Simulation summary

Calculations on the reaction Ge-S + HBr → Ge-Br + H-S of one molecule with one Ge-S bond in GeS2 in the amorphous state (site selected as typical, Ge–S distance 2.22 Å, first shell of 4 S for the attacked Ge and 2 Ge for the leaving S, Ge–S–Ge = 106°) with transition-state theory on r2SCAN+rVV10 (remark: not checked against measurements; a learned potential made the glass; the highest of 2 saddles; no tunnelling or back reaction) yield a lg A at 900 °C (prefactor A in s⁻¹, incl. ZPVE contribution) of 12.9.

With r2SCAN ΔSCF on r2SCAN+rVV10 geometries, we obtain for a C atom (bonded to 3 H and N; one of 8 alike) of intact adsorbed Hf(NMe2)4 on Si0.5Ge0.5(100) with all dimers as OH–Si–Ge–H, alternating in orientation along the row (adsorption density 0.82 nm⁻²) (remark: its lab check passed, but had no case like this; one random arrangement of the alloy; at best metastable, as a reacted form is lower) a C 1s BE (vs. E_vac of the adsorbate-free surface, one-point calibration to experiment) of 290.41 eV.

With r2SCAN, we obtain for an O atom (bonded to 3 Zn at 1.90 to 1.93 Å) in amorphous oxide of Ga and Zn in the atomic ratio 1:5 (sample 3, generated by quenching, no defect introduced) (remark: such values missed their lab check; a learned potential made the glass) a ¹⁷O quadrupolar coupling constant C_Q of 4.31 MHz and a η_Q of 0.07.

With PBEsol, we obtain for polar orthorhombic Hf0.5Zr0.5O2 (space group Pca2_1) with 3.12% of the cations replaced by Y and 3.12% by P (zero stress, single Hf15Zr15YPO64 SQS, homogeneous polarization switching via Pbcm, O ions crossing the cation planes) (remark: the same calculation in r2SCAN+rVV10 missed its lab check; real films switch at far lower fields) an intrinsic switching field from the maximum slope of the energy path, forward of 32.5 MV/cm and an E_c (intrinsic, max. path slope, backward) of 35.5 MV/cm.

With r2SCAN on HSE06 geometries, we obtain for a nearest-neighbor Mg_Ga–Al_Ga pair in hexagonal GaN (charge 0, spin 1/2, about C1 symmetry, nucleus: Ga with 4 N at 1.91 to 1.96 Å, 1.91 Å from the atom with the most spin, the lower in isotropic coupling's size of 2 such) (remark: may not be the lowest state of this charge; not fully relaxed; the cell is far too small for this state; the isotropic part lacks core polarization; in a test radical the isotropic part was over 25% off the all-electron value) a Fermi contact term for ⁶⁹Ga of -26.8 MHz and a ⁶⁹Ga anisotropic hyperfine parameter b (A∥ = a + 2b) of 1.04 MHz.

Calculations on diffusion of interstitial indium in TiTaN2 in I41/amd (ordered alloy) with r2SCAN yield a Bader charge on In in the most stable configuration of 1.66 e, a local magnetic moment on In in the most stable configuration of 0 Bohr magnetons, a relaxation volume Ω_rel of the lowest-energy state of 29.0 Å³ and a shortest In–N interatomic distance in the most stable configuration of 2.20 angstrom.

Calculations on the Na_Bi defect in rhombohedral Bi2Te3 in R-3m with HSE06 (remark: a further charge may be stable; this method missed its lab check) yield a most positive stable charge state of 0.00 e and a lowest value of q among the stable charge states of -2 e.

With ωB97X-D3(BJ), we obtain for gaseous Cr(CO)5(N2)⁻ (doublet, in loosely held pieces, anion of: pentacarbonyl(dinitrogen)chromium) a stockholder (Hirshfeld) charge on Cr of 0.13 e and a Cr Hirshfeld spin population of 0.33.

Calculations on the surface reaction Al(CH3)3* + ZrCl4* → Al(CH3)3Cl* + ZrCl3* on an Al-terminated (110) slab of D0_23 ZrAl3 with r2SCAN+rVV10//rev-vdW-DF2 (remark: this method puts whole depositions too far uphill) yield a reaction energy at infinite separation of the adsorbed species of 1.39 eV.

With r2SCAN+rVV10, we obtain for the reaction As-Se + H2 → As-H + H-Se of one molecule with one As-Se bond in As2Se3 in the amorphous state (site selected as typical, As–Se distance 2.42 Å, first shell of 3 Se for the attacked As and 2 As for the leaving Se, As–Se–As = 91°) (remark: barely checked against measurements; a learned potential made the glass; probably about 0.2 eV too low, to judge by coupled cluster on molecules; the attacked bond doesn't fully break) an E_TS (vs. free gas + empty glass) of 1.75 eV and an E_a (from the molecule's lowest state next to the bond) of 1.68 eV.

Calculations on Al on Ga's site next to Be on Ga's site in beta-Ga2O3 in C2/m (charge 0, spin 1/2, on the Ga site with 4 O at a mean 1.84 Å and the Ga site with 6 O at a mean 2.00 Å, about C1 symmetry, nucleus: Ga with 6 O at 1.92 to 2.08 Å, 2.08 Å from the atom with the most spin, the lower in isotropic coupling's size of 2 such) with PBEsol on HSE06 geometries yield an e²qQ/h for ⁶⁹Ga of 15.9 MHz and a spin-up minus spin-down electron count in the atom's Voronoi cell of -0.006 electrons.

Calculations on a Ga atom (bonded to 4 O; 3.05 Å from the defect) at an O vacancy holding two H (charge 0; as two H on metals; the missing O was bonded to 2 In and 1 Zn; nearest metals Zn at 2.0 Å, In at 2.1 Å, Zn at 2.9 Å, In at 3.1 Å and Zn at 3.4 Å) in a-InGaZnO (In:Ga:Zn = 2:1:2) with HSE06 on r2SCAN geometries (remark: such values missed their lab check; a learned potential made the glass; includes a lasting rearrangement of the glass) yield a ⁷¹Ga C_Q of 11.8 MHz.

Calculations on a C atom (in C4H10AlO; bonded to H, O and 2 C) of reacted AlMe2(OiPr) (split into C4H10AlO (on Al and N) and CH3 (on Al)) on clean AlN(10-10) slab (adsorption density 0.59 nm⁻²) with PBEsol ΔSCF on r2SCAN+rVV10 geometries (remark: not checked against measurements; other products may be lower) yield a shift in carbon 1s binding energy from that of carbon bonded to H, O and 2 C in an isolated AlMe2(OiPr) molecule of -0.25 eV.

With HSE06 on r2SCAN geometries, we obtain for a Zn atom (neighbours O at 2.08, 2.09, 2.10 and 2.20 Å; H at 1.70 Å; nearest metal Zn at 2.82 Å; 1.7 Å from the defect) at interstitial H (charge -1; as H on metal; nearest metals Zn at 1.7 Å, Zn at 1.8 Å, Zn at 2.8 Å, Zn at 3.1 Å and In at 3.5 Å) in amorphous oxide of In and Zn in the atomic ratio 1:1 (remark: such values missed their lab check; a learned potential made the glass; usually not the lowest form at this charge) a ⁶⁷Zn NQCC (C_Q) of 9.4 MHz and a η_Q of 0.47.

With HSE06, we obtain for a Si atom (bonded to 3 O at 1.56 to 1.58 Å; 2.0 Å from the defect's centre; 5.8 Å into the amorphous SiO2 from the interface) at an O vacancy (charge +2; 5.5 Å into the amorphous SiO2 from the interface) in a stack of SiO2 on (1-100)-oriented GaN (remark: one small model of the interface) a net charge on Si from ground-state IAO population analysis of 1.91 e.

Calculations on a bilayer of GaSe-type GaInS2 (S-Ga-In-S from the bottom) on GaSe-type GaInS2 (S-In-Ga-S from the bottom) with its upper layer shifted 7/12 of the cell's long diagonal from AbbA AccA stacking (sites lettered from the bottom, anions in capitals, AbbA BaaB is at 1/3) with r2SCAN+rVV10 (remark: not checked against measurements) yield an E_rel vs. AbbA BaaB stacking of 11.04 meV per unit cell and a vertical distance between the nearest atomic planes of adjacent layers of 3.185 angstrom.

With RPBE on rescaled rev-vdW-DF2 geometries, we obtain for inward diffusion of O at the Pd(111) surface (the most weakly bound atom of an adsorbed layer of 5.0 O atoms/nm² (3 per cell), with the others left on the surface, from its most stable site up to 2.15 Å deep to that 2.15 to 4.3 Å deep) (remark: not checked against measurements) an overall classical barrier height (ZPE excluded) of 1.57 eV.

With PBEsol, we obtain for Cu_6/Si(100)-p(2×2), clean, asymmetric dimers (lowest-energy geometry found, no chemical reaction with the support) (remark: the same calculation in r2SCAN+rVV10 missed its lab check; may include a change of the surface itself; an atom lies within the surface; includes the cost of raising sunken adatoms to the surface; the intact adatom is only metastable; a cluster fell apart in this method) an E_b = [n E_adatom/slab − E_cluster/slab − (n − 1) E_slab]/n of -0.07 eV.

With HSE06, we obtain for Sn on Ga's site next to a vacancy of As in zinc-blende GaAs in F-43m (charge +1, spin 1/2, about Cs symmetry, nucleus: As with 4 Ga at 2.44 to 2.48 Å, 2.48 Å from the atom with the most spin, mean of 2 alike) (remark: this charge is never the stable one; the sign means little, as η is near 1) an arsenic-75 quadrupolar coupling constant C_Q of 17.6 MHz and a quadrupolar asymmetry parameter η_Q of 0.92.

Calculations on the Br_O defect in rhombohedral YOF in R-3m with DD-RSH-CAM (remark: the carriers may be the host's own; this method missed its lab check on levels) yield a PL FWHM (300 K, hole capture, initial charge 0) of 0.71 eV.

Calculations on an ordered monolayer of the thiol C8H18S (R-SH → RS* + ½ H2, R = octyl) on bare CoSi2(111), ending in a Si-Co-Si trilayer (5.47 × 10¹⁴ molecules/cm², 2 per cell) with r2SCAN+rVV10 on rev-vdW-DF2 geometries (remark: this kind of calculation missed its lab check; such changes were mostly too negative) yield a work function difference (coated minus uncoated) of -2.57 eV.

With PBEsol on HSE06 geometries, we obtain for P on O's site in bixbyite In2O3 in Ia-3 (charge +2, spin 1/2, about C1 symmetry, nucleus: P with 1 O at 1.61 Å and 3 In at 2.36 to 2.74 Å, part of the defect and with the most spin) (remark: this charge is never the stable one; the isotropic part lacks core polarization; in a test radical the isotropic part was over 25% off the all-electron value) an A_iso(³¹P) of 101 MHz and a ³¹P dipolar HFC A_dip (A∥ = A_iso + 2A_dip) of 196 MHz.

Calculations on the reaction Ni(Me2amd)2* → Ni(Me2amd)2(g) (Me2amd = N,N'-dimethylacetamidinate) at the added Ni atom (originally bonded to 4 Cl) on NiCl2(10-14) with one added NiCl2 unit (periodic surface cell, 1.44 nm² in area) with HSE06-D3(BJ)//r2SCAN+rVV10 (remark: not checked against measurements; another spin state is close in energy) yield an energy to desorb the etch product of 2.45 eV.

Calculations on a bilayer of GaSe-type Ga2SSe (Se-Ga-Ga-S from the bottom) on HfS2 in AbC BaaB stacking (stacking listed bottom to top, anions in uppercase, layers strained to a common in-plane lattice constant) with rev-vdW-DF2 (remark: not checked against measurements; sensitive to the choice of valence shells) yield an energy relative to AbC AccA stacking of 14.96 meV per unit cell and a vertical distance between the nearest atomic planes of adjacent layers of 3.178 angstrom.